Calculated properties

| Crystal | Case | Functional | Remark | Result |
|---|---|---|---|---|
| α-cristobalite SiO2(101) with 4.9 Cl per nm² | etch step (*O)SiCl3 + HCl(g) → *OH + SiCl4(g) (HCl breaking the last Si-O back bond; once the site has reacted with 2 HCl), 1.63 nm² cell | transition-state theory on HSE06-D3(BJ)//r2SCAN+rVV10 with a CCSD(T) cluster correction | r2SCAN+rVV10 missed its lab check on barriers | log10 of the reaction rate per free site in s⁻¹ from the gas phase at 1 Torr and 25 °C -23.3; log10 of the reaction rate per free site in s⁻¹ from the gas phase at 1 Torr and 250 °C -12.4; log10 of the reaction rate per free site in s⁻¹ from the gas phase at 1 Torr and 600 °C -6.6; log₁₀[k(25 °C)/s⁻¹] for reaction from the adsorbed complex -17.7; log₁₀[k(250 °C)/s⁻¹] for reaction from the adsorbed complex -5.7 |
| Si(110), with one H on each top Si atom | etch step (*Si)(*SiH)2Si• + CHF3(g) → (*Si)(*SiH)2SiF + CHF2(g) (the dangling bond taking F from CHF3), 1.25 nm² cell | transition-state theory on r2SCAN+rVV10 | this method missed its lab check on barriers; semilocal DFT tends to lower or remove radicals' barriers | log10 of the reaction rate per free site in s⁻¹ from the gas phase at 1 Torr and 25 °C -13.3; log10 of the reaction rate per free site in s⁻¹ from the gas phase at 1 Torr and 250 °C -6.2; log10 of the reaction rate per free site in s⁻¹ from the gas phase at 1 Torr and 600 °C -2.2; log₁₀[k(25 °C)/s⁻¹] for reaction from the adsorbed complex -5.5; log₁₀[k(250 °C)/s⁻¹] for reaction from the adsorbed complex 2.5 |
| Cl-covered Ge(001)-2×1 | reaction GeCl2(g) + Cl* → GeCl3* (insertion in a surface bond) at a surface Ge atom, 2.56 nm² slab cell | transition-state theory on r2SCAN+rVV10 | not checked against measurements | log10 of the reaction rate per free site in s⁻¹ from the gas at 1 Torr and 300 °C -0.9; log10 of the reaction rate per free site in s⁻¹ from the gas at 1 Torr and 400 °C -0.6; log10 of the reaction rate per free site in s⁻¹ from the gas at 1 Torr and 500 °C -0.3; lg(k/s⁻¹), adsorbed state → TS, at 300 °C 7.8; lg(k/s⁻¹), adsorbed state → TS, at 400 °C 8.4; lg(k/s⁻¹), adsorbed state → TS, at 500 °C 8.8 |
| H-covered Ge(001)-2×1 | reaction SiH4(g) + H* → SiH3* + H2(g) (exchange with a surface group; the molecule's Si atom gives one of its own H atoms to the leaving group, and takes the surface's) at a surface Sn atom next to Ge, 2.56 nm² slab cell | transition-state theory on ωB97M-V//r2SCAN+rVV10 with a CCSD(T) cluster correction | not checked against measurements; a lower path may exist | log10 of the reaction rate per free site in s⁻¹ from the gas at 1 Torr and 300 °C -15.2; log10 of the reaction rate per free site in s⁻¹ from the gas at 1 Torr and 400 °C -12.1; log10 of the reaction rate per free site in s⁻¹ from the gas at 1 Torr and 500 °C -9.8; lg(k/s⁻¹), adsorbed state → TS, at 300 °C -8.2; lg(k/s⁻¹), adsorbed state → TS, at 400 °C -4.9; lg(k/s⁻¹), adsorbed state → TS, at 500 °C -2.4 |